Calculated properties

the first intermediate in the aqueous cleavage of the Si-O bond of SiF3-OSi(OH)3 (a cluster model of SiO2) by water (helped by F⁻) (3 further explicit waters, etchant at 1 mol/L, associative path; at this point: adduct) was studied in ωB97M-V/SMD//B3LYP-D4, where its Wiberg index of the scissile Si–O bond to the leaving group equals 0.67, its q_IAO(central Si) equals 2.00 e and its IAO partial charge of the leaving oxygen atom equals -1.03 e.
the fourth transition state in the aqueous cleavage of the Si-O bond of Si(OSiH3)3-OH (a cluster model of SiO2) by water (helped by H2PO4⁻) (3 further explicit waters, etchant at 1 mol/L, associative path; at this point: Si-O breaks) was studied in ωB97M-V/SMD//B3LYP-D4, where its Wiberg index of the scissile Si–O bond to the leaving group equals 0.19, its q_IAO(central Si) equals 1.90 e and its IAO partial charge of the leaving oxygen atom equals -0.74 e.
the intermediate state in Si-O bond cleavage by OH⁻(aq) in SiO2 represented by the cluster Si(OH)3-OSiH3 (6 further explicit waters, etchant at 1 mol/L, associative path; at this point: adduct) was studied in ωB97M-V/SMD//B3LYP-D4, where its Wiberg index of the scissile Si–O bond to the leaving group equals 0.51, its q_IAO(central Si) equals 1.85 e and its IAO partial charge of the leaving oxygen atom equals -1.02 e.
Within ωB97M-V/SMD//B3LYP-D4, the third intermediate in the aqueous cleavage of the Si-O bond of SiF3-OSi(OH)3 (a cluster model of SiO2) by water (4 further explicit waters, in pure water, associative path; at this point: adduct) is found to have a Wiberg index of the scissile Si–O bond to the leaving group of 0.39, a q_IAO(central Si) of 2.03 e and an IAO partial charge of the leaving oxygen atom of -0.88 e.
Within ωB97M-V/SMD//B3LYP-D4, the second transition state for Si–O bond cleavage in the SiO2 cluster model Si(OSiH3)(OH)2-OH by H3PO4 and H3O⁺ in aqueous solution (3 further explicit waters, etchant at 1 mol/L, its parts already together, associative path; at this point: Si-O breaks) is found to have a Wiberg index of the scissile Si–O bond to the leaving group of 0.20, a q_IAO(central Si) of 1.92 e and an IAO partial charge of the leaving oxygen atom of -0.73 e.
Within ωB97M-V/SMD//B3LYP-D4, the sixth transition state in the aqueous cleavage of the Si-O bond of Si(NH2)3-OSiH3 (a cluster model of silicon oxynitride) by H2PO4⁻ (3 further explicit waters, etchant at 1 mol/L, associative path; at this point: Si-O breaks and H transfer) is found to have a Wiberg index of the scissile Si–O bond to the leaving group of 0.12, a q_IAO(central Si) of 1.78 e and an IAO partial charge of the leaving oxygen atom of -0.92 e.
the second intermediate in the aqueous cleavage of the Si-O bond of Si(NH2)2(OH)-OSiH3 (a cluster model of silicon oxynitride) by H3PO4 with H3O⁺ (3 further explicit waters, etchant at 1 mol/L, its parts already together, associative path; at this point: adduct) was studied in ωB97M-V/SMD//B3LYP-D4, where its Wiberg index of the scissile Si–O bond to the leaving group equals 0.71, its q_IAO(central Si) equals 1.83 e and its IAO partial charge of the leaving oxygen atom equals -1.01 e.
Within ωB97M-V/SMD//B3LYP-D4, transition state 1 of the SiF3-OSiH3 + HF2⁻ reaction in water (Si–O scission, cluster model of SiO2) (4 further explicit waters, etchant at 1 mol/L, associative path; at this point: Si-F forms and H transfer) is found to have a Wiberg index of the scissile Si–O bond to the leaving group of 0.78, a q_IAO(central Si) of 2.09 e, an IAO partial charge of the leaving oxygen atom of -1.02 e and a Si-F Wiberg bond order (forming bond) of 0.15.
the third intermediate in the aqueous cleavage of the Si-O bond of Si(OSiH3)2(O⁻)-OSiH3 (a cluster model of SiO2 in an alkali) by acid hydrolysis with H3O⁺ (3 further explicit waters, etchant at 1 mol/L, associative path; at this point: adduct) was studied in ωB97M-V/SMD//B3LYP-D4, where its Wiberg index of the scissile Si–O bond to the leaving group equals 0.32, its q_IAO(central Si) equals 1.88 e and its IAO partial charge of the leaving oxygen atom equals -0.85 e.
the fourth transition structure for aqueous-phase cleavage of Si-O in SiF3-OSi(OH)3 by F⁻ ion, as a cluster model of SiO2 (6 further explicit waters, etchant at 1 mol/L, associative path; at this point: H transfer) was studied in ωB97M-V/SMD//B3LYP-D4, where its Wiberg index of the scissile Si–O bond to the leaving group equals 0.43, its q_IAO(central Si) equals 1.96 e and its IAO partial charge of the leaving oxygen atom equals -0.92 e.
the fifth transition state in the aqueous cleavage of the Si-O bond of SiF3-OAl(OH)2(H2O) (a cluster model of a silicate of Al) by HF with H3O⁺ (3 further explicit waters, etchant at 1 mol/L, its parts already together, associative path; at this point: Si-O breaks) was studied in ωB97M-V/SMD//B3LYP-D4, where its Wiberg index of the scissile Si–O bond to the leaving group equals 0.06, its q_IAO(central Si) equals 2.04 e and its IAO partial charge of the leaving oxygen atom equals -0.97 e.
the fourth transition state in the aqueous cleavage of the Si-O bond of Si-OH at a corner of the cage Si4O6, whose other corners bear H (a cluster model of SiO2) by water (helped by H3PO4) (3 further explicit waters, etchant at 1 mol/L, associative path; at this point: Si-O breaks) was studied in ωB97M-V/SMD//B3LYP-D4, where its Wiberg index of the scissile Si–O bond to the leaving group equals 0.15, its q_IAO(central Si) equals 1.90 e and its IAO partial charge of the leaving oxygen atom equals -0.75 e.
the second transition state in the aqueous cleavage of the Si-O bond of SiH3-OH by water (3 further explicit waters, in pure water, associative path; at this point: Si-O breaks and 2 H transfers) was studied in ωB97M-V/SMD//B3LYP-D4, where its Wiberg index of the scissile Si–O bond to the leaving group equals 0.47, its q_IAO(central Si) equals 1.02 e and its IAO partial charge of the leaving oxygen atom equals -0.91 e.
Within ωB97M-V/SMD//B3LYP-D4, TS2 for cleavage of the Si–O bond of the SiO2 model cluster SiF3-OSi(OH)3 by H3PO4 in water (no further explicit waters, etchant at 1 mol/L, associative path; at this point: H transfer) is found to have a Wiberg index of the scissile Si–O bond to the leaving group of 0.47, a q_IAO(central Si) of 2.05 e and an IAO partial charge of the leaving oxygen atom of -0.92 e.
Within ωB97M-V/SMD//B3LYP-D4, the third transition state in the aqueous cleavage of the Si-O bond of Si(OH)2F-OSiH3 (a cluster model of SiO2) by HF2⁻ (6 further explicit waters, etchant at 1 mol/L, associative path; at this point: Si-O breaks) is found to have a Wiberg index of the scissile Si–O bond to the leaving group of 0.23, a q_IAO(central Si) of 1.98 e and an IAO partial charge of the leaving oxygen atom of -0.88 e.
the second transition state in the aqueous cleavage of the Si-O bond of Si(OH)2F-OH by acid hydrolysis with H3O⁺ (3 further explicit waters, etchant at 1 mol/L, associative path; at this point: H transfer) was studied in ωB97M-V/SMD//B3LYP-D4, where its Wiberg index of the scissile Si–O bond to the leaving group equals 0.62, its q_IAO(central Si) equals 1.95 e and its IAO partial charge of the leaving oxygen atom equals -0.80 e.
IM3 in the aqueous-phase attack of H3PO4 on the Si-O bond of SiF3-OSiH3 (SiO2 cluster model) (1 further explicit water, etchant at 1 mol/L, associative path; at this point: adduct) was studied in ωB97M-V/SMD//B3LYP-D4, where its Wiberg index of the scissile Si–O bond to the leaving group equals 0.41, its q_IAO(central Si) equals 1.98 e and its IAO partial charge of the leaving oxygen atom equals -0.83 e.
Within ωB97M-V/SMD//B3LYP-D4, the first transition structure for hydrolytic scission of the Si-O bond of Si(OH)F2-OSiH3, a molecular model of SiO2, in water (1 further explicit water, in pure water, associative path; at this point: Si-O forms) is found to have a Wiberg index of the scissile Si–O bond to the leaving group of 0.73, a q_IAO(central Si) of 2.02 e, an IAO partial charge of the leaving oxygen atom of -1.02 e and a Si-O Wiberg bond order (forming bond) of 0.22.
Within ωB97M-V/SMD//B3LYP-D4, the first intermediate in the aqueous cleavage of the Si-N bond of Si(NH2)3-NH2 (a cluster model of silicon nitride) by water (helped by H3PO4) (3 further explicit waters, etchant at 1 mol/L, associative path; at this point: adduct) is found to have a Wiberg bond order of the new Si–O bond of 0.38.
Within ωB97M-V/SMD//B3LYP-D4, the second transition state in the aqueous cleavage of the Si-O bond of Si(CH3)(OH)2-OSi(OH)3 (a cluster model of a low-k organosilicate) by HF2⁻ with NH4⁺ (3 further explicit waters, etchant at 1 mol/L, its parts already together, associative path; at this point: H transfer) is found to have a Wiberg index of the scissile Si–O bond to the leaving group of 0.55, a q_IAO(central Si) of 1.83 e and an IAO partial charge of the leaving oxygen atom of -1.05 e.
Within ωB97M-V/SMD//B3LYP-D4, the second intermediate in the aqueous cleavage of the Si-O bond of Si(NH2)2(OH)-OSiH3 (a cluster model of silicon oxynitride) by HF with HCl (3 further explicit waters, etchant at 1 mol/L, its parts already together, associative path; at this point: adduct) is found to have a Wiberg index of the scissile Si–O bond to the leaving group of 0.70, a q_IAO(central Si) of 1.87 e, an IAO partial charge of the leaving oxygen atom of -1.02 e and a Wiberg bond order of the new Si–F bond of 0.52.
Within ωB97M-V/SMD//B3LYP-D4, the intermediate formed during F⁻-induced Si–O scission of the SiO2 model cluster Si(OH)2F-OSiH3 in water (1 further explicit water, etchant at 1 mol/L, associative path; at this point: adduct) is found to have a Wiberg index of the scissile Si–O bond to the leaving group of 0.63, a q_IAO(central Si) of 1.95 e and an IAO partial charge of the leaving oxygen atom of -1.01 e.
the transition state in the aqueous cleavage of the Si-O bond of Si(C(CH3)3)(CH3)2-OSiH3 (a cluster model of a silylated oxide or low-k film) by HF (3 further explicit waters, etchant at 1 mol/L, direct path with no adduct; at this point: Si-F forms, Si-O breaks and 4 H transfers) was studied in ωB97M-V/SMD//B3LYP-D4, where its Wiberg index of the scissile Si–O bond to the leaving group equals 0.42, its q_IAO(central Si) equals 1.49 e, its IAO partial charge of the leaving oxygen atom equals -1.00 e and its Si-F Wiberg bond order (forming bond) equals 0.36.
Within ωB97M-V/SMD//B3LYP-D4, the third intermediate in the aqueous cleavage of the Si-O bond of Si(OH)3-OC2H5 (a cluster model of deposited SiO2) by water (3 further explicit waters, in pure water, associative path; at this point: adduct) is found to have a Wiberg index of the scissile Si–O bond to the leaving group of 0.32, a q_IAO(central Si) of 1.88 e and an IAO partial charge of the leaving oxygen atom of -0.57 e.
Within ωB97M-V/SMD//B3LYP-D4, the second transition state in the aqueous cleavage of the Si-O bond of SiF2-O in the ring SiF2O(SiH2O) (a cluster model of strained SiO2) by HF with H3O⁺ (3 further explicit waters, etchant at 1 mol/L, its parts already together, associative path; at this point: Si-O breaks and H transfer) is found to have a Wiberg index of the scissile Si–O bond to the leaving group of 0.33, a q_IAO(central Si) of 2.04 e and an IAO partial charge of the leaving oxygen atom of -0.95 e.
the first transition state in the aqueous cleavage of the Si-O bond of Si(OSi(OH)3)F2-OSi(OH)3 (a cluster model of SiO2) by water (helped by H3PO4) (3 further explicit waters, etchant at 1 mol/L, associative path; at this point: Si-O forms) was studied in ωB97M-V/SMD//B3LYP-D4, where its Wiberg index of the scissile Si–O bond to the leaving group equals 0.72, its q_IAO(central Si) equals 2.03 e, its IAO partial charge of the leaving oxygen atom equals -1.01 e and its Si-O Wiberg bond order (forming bond) equals 0.22.
the first transition state in the aqueous cleavage of the Si-O bond of Si(OH)3-OGe(OH)3 (a cluster model of SiGe's oxide) by HF with HCl (3 further explicit waters, etchant at 1 mol/L, its parts already together, associative path; at this point: Si-F forms) was studied in ωB97M-V/SMD//B3LYP-D4, where its Wiberg index of the scissile Si–O bond to the leaving group equals 0.70, its q_IAO(central Si) equals 1.92 e, its IAO partial charge of the leaving oxygen atom equals -0.97 e and its Si-F Wiberg bond order (forming bond) equals 0.21.
Within ωB97M-V/SMD//B3LYP-D4, TS2 for cleavage of the Si–O bond of the SiO2 model cluster Si(OH)F2-OSiH3 by H3PO4 in water (1 further explicit water, etchant at 1 mol/L, associative path; at this point: H transfer) is found to have a Wiberg index of the scissile Si–O bond to the leaving group of 0.46, a q_IAO(central Si) of 1.99 e and an IAO partial charge of the leaving oxygen atom of -0.91 e.
the third intermediate in the aqueous cleavage of the Si-O bond of SiF3-OSiH3 (a cluster model of SiO2) by F⁻ (2 further explicit waters, etchant at 1 mol/L, associative path; at this point: adduct) was studied in ωB97M-V/SMD//B3LYP-D4, where its Wiberg index of the scissile Si–O bond to the leaving group equals 0.32, its q_IAO(central Si) equals 1.98 e and its IAO partial charge of the leaving oxygen atom equals -0.83 e.
the third transition state in the aqueous cleavage of the Si-O bond of Si(OH)3-OHf(OH)3 (a cluster model of a silicate of Hf) by H3PO4 (3 further explicit waters, etchant at 1 mol/L, associative path; at this point: H transfer) was studied in ωB97M-V/SMD//B3LYP-D4, where its Wiberg index of the scissile Si–O bond to the leaving group equals 0.61, its q_IAO(central Si) equals 1.88 e and its IAO partial charge of the leaving oxygen atom equals -0.85 e.
the second intermediate of Si-O bond breaking in the aqueous etching of SiO2 by H3PO4 (modeled with the Si(OSiH3)2(OCH3)-OSiH3 cluster) (3 further explicit waters, etchant at 1 mol/L, associative path; at this point: adduct) was studied in ωB97M-V/SMD//B3LYP-D4, where its Wiberg index of the scissile Si–O bond to the leaving group equals 0.68, its q_IAO(central Si) equals 1.87 e and its IAO partial charge of the leaving oxygen atom equals -1.00 e.
the fourth transition state in the aqueous cleavage of the Si-O bond of Si(CH3)2(OH)-OH (a cluster model of a low-k organosilicate) by water (3 further explicit waters, in pure water, associative path; at this point: Si-O breaks and 3 H transfers) was studied in ωB97M-V/SMD//B3LYP-D4, where its Wiberg index of the scissile Si–O bond to the leaving group equals 0.48, its q_IAO(central Si) equals 1.66 e and its IAO partial charge of the leaving oxygen atom equals -0.88 e.